Simulation summary

| formula | space group | system | functional | remark | result |
|---|---|---|---|---|---|
| Si₄Ge₃C | P4̄3m | neutral carbon on the germanium site, 32 atoms per supercell, pure elements as reference | PET-OMAD-S (machine-learned potential) | - | formation energy 0.8 eV |
| Zn2GeO4 | I-42d | (110) surface, 7.6 Å film | DFT-PBE | - | electron affinity 5.2 eV |
| SiGe₇ | P3m1 | neutral silicon on the germanium site (site 7 of 7), Ge-rich limit, 32-atom supercell | SevenNet-l3i5 (machine-learned potential) | - | formation energy -0.1 eV |
| Nb₂Rh₅Cu₂Al₅ | P4mm | - | SevenNet-0 (machine-learned potential) | - | elastic constant C44 39.89 GPa; highest zone-centre vibration of the computed cell 337.3 cm⁻¹ |
| MgAg | R3̄m | (101̄0) slab, 4.3 Å thin film | DFT-PBEsol | - | surface energy 0.9 J/m² |
| zinc-blende silicon carbide | - | (110) slab, 15.5 Å film with H-terminated surfaces | DFT (LDA) | - | electron affinity 3.6 eV |
| Si₃C | Imm2 | neutral interstitial hydrogen, 40-atom simulation cell | DFT (r2SCAN) | - | largest shift of a host atom 0.062 Å |
| CrBr3 | R-3 | sheet, 2 layers | DFT (LDA) | - | largest spin moment on one atom 2.992 μB |
| MnZnCl₄ | C2/m | - | B3LYP | - | net magnetic moment 0.8 μB per atom |
| vacancy-ordered double perovskite cesium hexachlorostannate | - | - | AM05 | - | computed gap between filled and empty levels 2.570 eV |
| Sn₃Se₂S₄ | P1̄ | 2D slab, number of layers: 2 | DFT (LDA) | - | ionization potential 6.6 eV |
| zinc-blende mercury telluride | - | (110) slab, 9.2 Å thin film | PET-MAD-S 1.6 (machine-learned potential) | - | surface energy 0.2 J/m² |
| SnSi5 | P3m1 | (11-20) surface, 6.0 Å film, hydrogen-capped | hybrid DFT (HSE06) | - | ionization potential 5.3 eV |
| Nb₃MoS₄Se₄ | Pm | neutral vacancy on the selenium sublattice (site 2 of 4), 24-atom simulation cell | DFT (LDA) | doubtful | density of states within about 0.4 eV of the Fermi level 0.561 states/eV per atom |
| GaAl₆ | C2/m | neutral vacancy on the aluminum sublattice (next to 12 Al), Al-rich limit, 35-atom supercell | DFT-PBE | doubtful: it includes the strain energy of another functional's geometry | formation energy 0.6 eV |
| MoSeS | P-3m1 | As substituting for S (site 1 of 2), 1 in 12 | PBE+D3(BJ) | - | lattice constant a 3.221 Å; lattice constant c 24.58 Å; mean distance from the doped site to its 3 nearest neighbours 2.528 Å; change in volume per atom -0.218 % |